We ran r2SCAN meta-GGA on N in Ni at 550 K and found that its free energy of segregation to grain boundaries is -0.726 eV, its segregation energy at the deepest site is -1.01 eV and its volume added per dissolved atom is 7.55 Å³. When the Ni(Li) alloy at 600 K is calculated with r2SCAN meta-GGA, the free energy of segregation to grain boundaries is -0.231 eV, the segregation energy at the deepest site is -0.256 eV and the volume added per dissolved atom is -0.088 Å³. When the Ag(Cu) alloy at 550 K is calculated with r2SCAN meta-GGA, the free energy of segregation to grain boundaries is -0.180 eV, the segregation energy at the deepest site is -0.310 eV and the volume added per dissolved atom is -5.38 Å³. When Cd in Cu at 400 K is calculated with r2SCAN meta-GGA, the free energy of segregation to grain boundaries is -0.536 eV, the segregation energy at the deepest site is -0.812 eV and the volume added per dissolved atom is 8.48 Å³. When H in Cu at 400 K is calculated with r2SCAN meta-GGA, the free energy of segregation to grain boundaries is -0.224 eV, the segregation energy at the deepest site is -0.298 eV and the volume added per dissolved atom is 2.89 Å³. We ran r2SCAN meta-GGA on the Cu(N) alloy at 650 K and found that its free energy of segregation to grain boundaries is -0.598 eV, its segregation energy at the deepest site is -0.872 eV and its volume added per dissolved atom is 9.88 Å³. We ran r2SCAN meta-GGA on Mn in Ag at 850 K and found that its free energy of segregation to grain boundaries is -0.027 eV, its segregation energy at the deepest site is -0.025 eV and its volume added per dissolved atom is -1.14 Å³. When the Cu(V) alloy at 700 K is calculated with r2SCAN meta-GGA, the free energy of segregation to grain boundaries is -0.327 eV, the segregation energy at the deepest site is -0.405 eV and the volume added per dissolved atom is 3.91 Å³. We ran r2SCAN meta-GGA on Tc in Cu at 450 K and found that its free energy of segregation to grain boundaries is -0.302 eV, its segregation energy at the deepest site is -0.410 eV and its volume added per dissolved atom is 4.33 Å³. We ran r2SCAN meta-GGA on the Al(S) alloy at 600 K and found that its free energy of segregation to grain boundaries is -1.07 eV, its segregation energy at the deepest site is -1.35 eV and its volume added per dissolved atom is 6.94 Å³. When the Al(C) alloy at 750 K is calculated with r2SCAN meta-GGA, the free energy of segregation to grain boundaries is -0.471 eV, the segregation energy at the deepest site is -0.771 eV and the volume added per dissolved atom is 6.55 Å³. We ran r2SCAN meta-GGA on the Al(Mg) alloy at 800 K and found that its free energy of segregation to grain boundaries is -0.314 eV, its segregation energy at the deepest site is -0.421 eV and its volume added per dissolved atom is 5.55 Å³. We ran r2SCAN meta-GGA on the Ag(Ir) alloy at 800 K and found that its free energy of segregation to grain boundaries is -0.00700 eV, its segregation energy at the deepest site is -0.012 eV and its volume added per dissolved atom is -4.50 Å³. We ran r2SCAN meta-GGA on W in Cu at 600 K and found that its free energy of segregation to grain boundaries is -0.350 eV, its segregation energy at the deepest site is -0.516 eV and its volume added per dissolved atom is 5.81 Å³. We ran r2SCAN meta-GGA on the Ni(Cd) alloy at 600 K and found that its free energy of segregation to grain boundaries is -0.760 eV, its segregation energy at the deepest site is -1.06 eV and its volume added per dissolved atom is 8.14 Å³. We ran r2SCAN meta-GGA on Ge in Ag at 850 K and found that its free energy of segregation to grain boundaries is -0.226 eV, its segregation energy at the deepest site is -0.431 eV and its volume added per dissolved atom is 0.09 Å³.